Simulation summary

Compound; Space group; Theory; Result
barium chromium fluoride (BaCrF₆); #12; r2SCAN+U shifted to the HSE06 gap; "n(0) 1.63; high-frequency relative permittivity 2.65; n at 589 nm 1.65; birefringence in the long-wavelength limit 0.076; Δn at 589 nm 0.087; Abbe number 30"
Yb₂Co₂SiC; #71; r²SCAN; "occupied Si 3p band center relative to the Fermi level -3.35 eV; carbon 2p occupation number per atom 3.3; occupied C 2p band center relative to the Fermi level -3.87 eV"
yttrium indium selenide (YInSe₃); #160; r2SCAN+rVV10; "average QTAIM charge of Y 1.95 e; average QTAIM charge of In 1.14 e; average QTAIM charge of Se -1.03 e"
zinc chromium plutonium oxide (ZnCrPuO₆); #163; r²SCAN; magnetic moment per atom 0.4 μ_B/atom